Compound; Symmetry; Theory; Mean interband ε2 from 800 to 2500 nm
Ta4CoZn intermetallic; No. 124; r²SCAN; 39